Simulation summary

HSE06 on r2SCAN+rVV10 geometries predicts that wurtzite ZnO with Mn on 25% of the cation sites (stress-free, one quasi-random Zn36Mn12O48 cell) (remark: this method missed its lab check; an electronic state is unsure; a structure has almost no gap, so the k-mesh may be too coarse) has a calculated band gap (counting any defect levels) of 1.18 eV.